Simulation summary

Formula, Space group, Case, Method, Result
ZrNiBi intermetallic, Cmcm, "2D sheet, 1 layer", HSE06+D3(BJ), computed band gap 0.00 eV
Ba2IrBiO6 (barium iridium bismuth oxide), P-1, -, PBEsol, longitudinal speed of sound in a polycrystal 4.490 km/s; transverse speed of sound in a polycrystal 1.774 km/s; elastic Debye temperature 242.5 K